## Pd in the Mo Σ17 (530)[001] symmetric tilt GB (bcc), most stable site, one solute atom per 0.87 nm²
r²SCAN results
solute-to-nearest-Mo distance for the Pd solute: 2.52 Å
Bader charge on the Pd solute atom: -0.97 e
V_Vor(Pd solute): 16.3 Å3